[Boltzmann equation in r²SCAN] Li₃MnO₃ in P4₂/mnm (remark: without scattering by spins): ratio of the lattice thermal conductivity in r2SCAN at 300 K in the best direction to that in the worst = 1.24, lattice thermal conductivity in r2SCAN at 300 K in the worst direction = 3.81 W/(m K), mean lattice thermal conductivity at 300 K by the Boltzmann equation in r2SCAN = 4.42 W/(m K)
[Boltzmann equation in r²SCAN] Ba₃Cr₂S₆ in R3̄c (remark: without scattering by spins): ratio of the lattice thermal conductivity in r2SCAN at 300 K in the best direction to that in the worst = 1.64, lattice thermal conductivity in r2SCAN at 300 K in the worst direction = 1.77 W/(m K), mean lattice thermal conductivity at 300 K by the Boltzmann equation in r2SCAN = 2.15 W/(m K)